SnSi$_{3}$C$_{2}$Ge$_{2}$ (P3m1, no. 156) was studied in SCAN (remark: doubtful: it includes the strain energy of another functional's geometry), where its ΔH$_{f}$ equals 0.18 eV/atom. Au2ZnSnS4 (I-42m) was studied in PET-MAD-S 1.6 (machine-learned potential), where its ΔH$_{f}$ equals -0.33 eV/atom. BiGaInCl (P6$_{3}$mc, no. 186) was studied in vdW-DF-cx, where its ΔH$_{f}$ equals -0.34 eV/atom. Within r²SCAN, AlGaO$_{3}$ (I4/mcm, no. 140) is found to have a ΔH$_{f}$ of -2.21 eV/atom. Within r²SCAN, Al4As3 (R-3m) (remark: doubtful: it includes the strain energy of another functional's geometry) is found to have a ΔH$_{f}$ of -0.19 eV/atom. Within PBE, AlInTe$_{2}$ (R$\bar{3}$m, no. 166) is found to have a ΔH$_{f}$ of -0.30 eV/atom. Within PBE, BiI$_{3}$ (P$\bar{3}$1m, no. 162) (remark: doubtful: it includes the strain energy of another functional's geometry) is found to have a ΔH$_{f}$ of -0.60 eV/atom. In the lab, BiI3 (trigonal, D0_5 type, R-3) shows a formation enthalpy of -150.6 kJ/mol (298.15 K). Within MACE-MPA-0 (machine-learned potential), PbSc2ZrO6 (I-42m) is found to have a ΔH$_{f}$ of -2.92 eV/atom. Within WC, Ba3HfTi2O9 (Pmm2) (remark: doubtful: it includes the strain energy of another functional's geometry) is found to have a ΔH$_{f}$ of -3.42 eV/atom. Within PBEsol, MgZn3S2Se2 (P3m1) (remark: doubtful: it includes the strain energy of another functional's geometry) is found to have a ΔH$_{f}$ of -0.84 eV/atom. Within PBEsol, HgCoZr$_{4}$ (I422, no. 97) is found to have a ΔH$_{f}$ of -0.18 eV/atom. Within r²SCAN, Th$_{2}$Si (I4/mcm, no. 140) is found to have a ΔH$_{f}$ of -0.56 eV/atom. Within r²SCAN, Co2As (P4/nmm) (remark: doubtful: it includes the strain energy of another functional's geometry) is found to have a ΔH$_{f}$ of -0.03 eV/atom. In experiments on Co2As (phase not stated), the formation enthalpy is -13.5 kcal/mol (298 K). Within PET-OMat-S (machine-learned potential), GeIn$_{3}$SbS$_{7}$ (P3m1, no. 156) (remark: doubtful: it includes the strain energy of another functional's geometry) is found to have a ΔH$_{f}$ of -0.40 eV/atom. Within optB86b-vdW, H$_{4}$FeNiO$_{4}$ (P2/m, no. 10) (remark: doubtful: it includes the strain energy of another functional's geometry) is found to have a ΔH$_{f}$ of -0.93 eV/atom. Within TPSS, SrCaTi2O6 (I-42m) is found to have a ΔH$_{f}$ of -3.20 eV/atom.